At the r2SCAN level, Fr3Sr2F7 (space group I4/mmm, tetragonal) shows a valence-band separation E_v1 − E_v2 of 0.00 eV. According to r2SCAN, Y3Co7Cu2 (space group R-3m) has a magnetization of 0.57 T and a spin polarization P at the Fermi energy of -19 %. At the r2SCAN level, Ca2InSbO6 (space group C2/m) shows an In 5s electron count per atom (filled states) of 0.5, a mean energy of the filled indium 5s states measured from the valence band edge of -5.45 eV, an In 5p electron count per atom (filled states) of 0.8, a mean energy of the filled indium 5p states measured from the valence band edge of -3.20 eV, a Sb 5s electron count per atom (filled states) of 0.7 and a mean energy of the filled antimony 5s states measured from the valence band edge of -7.48 eV. At the r2SCAN+U level, perovskite CaCrO3 shows a total magnetic moment per atom of 0.00 μ_B/atom. At the r2SCAN level, YNiSi2 (space group R-3m, rhombohedral) shows a R at λ = 450 nm of 46 %, a R at λ = 550 nm of 46 %, a R at λ = 633 nm of 45 % and a R at λ = 650 nm of 45 %. According to r2SCAN, Ti2WRu (space group P4/mmm, tetragonal) has a resistivity–mean free path product along the worst axis of 8.85 ×10⁻¹⁶ Ω m². At the r2SCAN+rVV10 level, V2WSe6 (space group C2/m) shows a C46 of 19.0 GPa. According to r2SCAN, Ba3YIn2O6 (space group P-3m1) has a visible light transmission (VLT) through a 10 nm film of 89 %, a width of the hyperbolic frequency range of 0.47 eV and a mean imaginary part of the interband dielectric function from 800 to 2500 nm of 0.95. According to r2SCAN, SrPtIn4 (space group Pmma, orthorhombic) has a volume of 24.8 Å^3/atom. At the r2SCAN level, Sc6MnPt5 (space group Immm, orthorhombic) shows a total magnetic moment per atom of 0.00 μ_B/atom. According to r2SCAN, AuSbSe (space group Pm, monoclinic) has an abs. cross section per particle volume (small sphere in water, 400–700 nm) of 12 μm²/μm³ and an abs. cross section per particle volume (small sphere in water, 700–1350 nm) of 3.3 μm²/μm³. At the r2SCAN level, cadmium hexafluorozirconate (space group Fm-3m, cubic) shows a Zr–F nearest-neighbor distance of 2.01 Å and a Cd–F nearest-neighbor distance of 2.22 Å.